Task: estimate the GFN1-xTB (tight binding) result for 21R-silicon carbide (ε_[1-100] = +3%, uniaxial).
Answer: electron band mass 0.58 m₀
Experimentally, unstrained SiC (phase not stated) has an electron mass of 0.6 m_e (mean value).

Task: estimate the DFT-PBEsol result for Al3PAsSb (Imm2) (remark: doubtful).
Answer: electron band mass 0.33 m₀

Task: estimate the LAK result for zinc metavanadate (C2) (remark: doubtful).
Answer: electron band mass 3.64 m₀

Task: estimate the DFT-PBE result for La2Si3O9 (P6_3/m) (remark: doubtful).
Answer: electron band mass 1.84 m₀

Q: What does PBE+U give for NiSnNb2O8 (C2/m)?
A: The electron band mass is 1.72 m₀.

Q: What does AM05 give for La2YAl3O9 (P-3m1) (ε_[11-20] = -0.8%, uniaxial)?
A: The electron band mass is 0.51 m₀.

Task: estimate the DFT-PBEsol result for AgCuCr2O4 (C2/m) (remark: doubtful).
Answer: electron band mass 0.65 m₀

Q: What does DFT-r2SCAN give for Bi2ScAlO6 (P4/mmm) (P = 4 GPa)?
A: The electron band mass is 0.19 m₀.

Task: estimate the DFT-PBEsol result for Mg4GeSiO8 (F-43m).
Answer: electron band mass 0.36 m₀

Q: What does vdW-DF-cx give for monoclinic LiYO2?
A: The electron band mass is 0.47 m₀.

Task: estimate the GFN1-xTB (tight binding) result for β-silicon nitride (P6_3/m) (-2.25% equibiaxial strain in (10-10), other strain components zero).
Answer: electron band mass 1.22 m₀
Measurements on Si3N4 (amorphous) find an electron mass of 0.5 m_e (film, approximate value).

Task: estimate the r2SCAN+rVV10 result for Lu2GaAlO6 (Cm).
Answer: electron band mass 0.37 m₀

Q: What does WC give for PbSi4C5 (R3m)?
A: The electron band mass is 0.37 m₀.

Q: What does DFT-r2SCAN give for CdBeZn2Se2Te2 (Cmm2)?
A: The electron band mass is 0.16 m₀.

Q: What does DFT (LDA) give for CdMnSe2 (Cm) (-0.8% biaxial strain in the (010) plane)?
A: The electron band mass is 0.15 m₀.

Task: estimate the GFN1-xTB (tight binding) result for HfSi4C5 (P3m1) (remark: doubtful).
Answer: electron band mass 3.22 m₀

Q: What does GLLB-SC give for PbZnSe2 (P3m1)?
A: The electron band mass is 0.39 m₀.

Q: What does DFT-r2SCAN give for barium disulfide (C2/c) (shear strain of +6.75% between the [100] and [010] directions) (remark: doubtful)?
A: The electron band mass is 0.47 m₀.

Task: estimate the DFT-PBE result for MgCdZnO3 (P3m1).
Answer: electron band mass 0.20 m₀

Q: What does GLLB-SC give for a 2D form of GeSnS2Se2 (-2.4% uniaxial strain along the shortest lattice vector)?
A: The electron band mass is 0.40 m₀.

Task: estimate the vdW-DF-cx result for Ge7SSe3Te3 (Cm).
Answer: electron band mass 0.17 m₀

Q: What does rev-vdW-DF2 give for RuO4 (P-43n) (at 1 GPa)?
A: The electron band mass is 2.18 m₀.

Q: What does DFT (LDA) give for In3Ga2P5 (I-4m2)?
A: The electron band mass is 0.08 m₀.

Task: estimate the WC result for CdZn3Te4 (Cm) (-2.25% equibiaxial strain in (001), other strain components zero).
Answer: electron band mass 0.09 m₀